Calculated properties

the gas-phase protolysis Pt(MeCp)(CH3)3 + HBr → Pt(CH3)3Br + MeCpH, MeCpH: 1-methylcyclopentadiene
functional: ωB97X-D3(BJ)
ΔS‡ (298 K, 1 bar, singlet path, vs. separated reactants): -152.8 J/(mol K)
vibrational zero-point component of Δ‡H on the singlet PES referenced to the separated reactants: 6.8 kJ/mol

gas-phase ligand exchange TiCpCl3 + SiH3N(CH3)2 → Ti(N(CH3)2)CpCl2 + SiH3Cl
functional: ωB97X-D3(BJ)
ΔS‡ (298 K, 1 bar, singlet path, vs. separated reactants): -226.4 J/(mol K)
vibrational zero-point component of Δ‡H on the singlet PES referenced to the separated reactants: 8.1 kJ/mol

the gas-phase abstraction Ga(C2H5)3 + CF3 → Ga(C2H4)(C2H5)2 + CHF3
functional: ωB97X-D3(BJ)
activation entropy at 298 K and 1 bar relative to the separated reactants on the doublet surface: -165.3 J/(mol K)
ΔZPE‡ (doublet, relative to separated reactants): -10.3 kJ/mol

gas-phase proton-transfer reaction MoO2Cl2 + CH3CH2OH → MoO2(CH3CH2O)Cl + HCl
functional: ωB97X-D3(BJ)
ΔS‡ (298 K, 1 bar, singlet path, vs. separated reactants): -170.3 J/(mol K)
vibrational zero-point component of Δ‡H on the singlet PES referenced to the separated reactants: -9.4 kJ/mol

gas-phase silylation WH2Cp2 + SiHCl3 → WH(SiCl3)Cp2 + H2
functional: ωB97X-D3(BJ)
ΔS‡ (298 K, 1 bar, singlet path, vs. separated reactants): -164.7 J/(mol K)
vibrational zero-point component of Δ‡H on the singlet PES referenced to the separated reactants: -7.1 kJ/mol

gas-phase proton-transfer reaction NbClF4 + HCl → NbCl2F3 + HF
functional: ωB97X-D3(BJ)
ΔS‡ (298 K, 1 bar, singlet path, vs. separated reactants): -149.3 J/(mol K)
vibrational zero-point component of Δ‡H on the singlet PES referenced to the separated reactants: 0.7 kJ/mol

gas-phase proton-transfer reaction SiH2I2 + H2O2 → SiHI2OOH + H2
functional: ωB97X-D3(BJ)
ΔS‡ (298 K, 1 bar, singlet path, vs. separated reactants): -160.6 J/(mol K)
vibrational zero-point component of Δ‡H on the singlet PES referenced to the separated reactants: -6.9 kJ/mol

gas-phase protonolysis SiF2(CH3)(N(CH3)2) + HF → SiF3N(CH3)2 + CH4
functional: ωB97X-D3(BJ)
ΔS‡ (298 K, 1 bar, singlet path, vs. separated reactants): -161.2 J/(mol K)
vibrational zero-point component of Δ‡H on the singlet PES referenced to the separated reactants: 1.7 kJ/mol

MoO2Br2 + SiCl(CH3)3 → MoO2BrCl + SiBr(CH3)3 (gas-phase ligand exchange)
functional: ωB97X-D3(BJ)
ΔS‡ (298 K, 1 bar, singlet path, vs. separated reactants): -179.3 J/(mol K)
vibrational zero-point component of Δ‡H on the singlet PES referenced to the separated reactants: 3.2 kJ/mol

the gas-phase abstraction Ir(acac)(cod) + CH3 → Ir(CH3C(O)CHC(CH2)O)(cod) + CH4, acac: acetylacetonate, cod: 1,5-cyclooctadiene
functional: ωB97X-D3(BJ)
activation entropy at 298 K and 1 bar relative to the separated reactants on the doublet surface: -126.6 J/(mol K)
ΔZPE‡ (doublet, relative to separated reactants): -2.5 kJ/mol

AlH(C2H5)2 + SiH4 → AlH2(C2H5) + SiH3CH2CH3 (gas-phase ligand exchange)
functional: ωB97X-D3(BJ)
ΔS‡ (298 K, 1 bar, singlet path, vs. separated reactants): -171.2 J/(mol K)
vibrational zero-point component of Δ‡H on the singlet PES referenced to the separated reactants: 14.5 kJ/mol

gas-phase oxygen transfer Ir(EtCp)(CO) + N2O → IrO(EtCp)(CO) + N2
functional: ωB97X-D3(BJ)
triplet-path activation entropy from the free reactants (298 K, 1 bar): -162.4 J/(mol K)
zero-point component of ΔH‡ for the S = 1 pathway vs. separated reactants: -2.5 kJ/mol